Calculated properties

Cl2 on the bare GaN(10-10) surface, coverage 1.01 per nm², intact | r2SCAN+rVV10 (remark: at best metastable, as a reacted form is lower in r2SCAN+rVV10) | shortest interfacial Cl-Ga bond, adsorbate Cl to substrate Ga 2.34 angstrom | largest change in Cl–Cl bond distance upon adsorption 0.218 angstrom
SiMe3Cl adsorbed on bare β-Ga2O3(010), coverage 0.73 per nm², intact | r2SCAN+rVV10 (remark: the surface is metastable, as it has a lower form; at best metastable, as a reacted form is lower in r2SCAN+rVV10) | shortest interfacial Cl-Ga bond, adsorbate Cl to substrate Ga 2.44 angstrom | largest change in d(Si–Cl) from the free to the adsorbed molecule 0.080 angstrom | largest change in d(Si–C) from the free to the adsorbed molecule -0.016 angstrom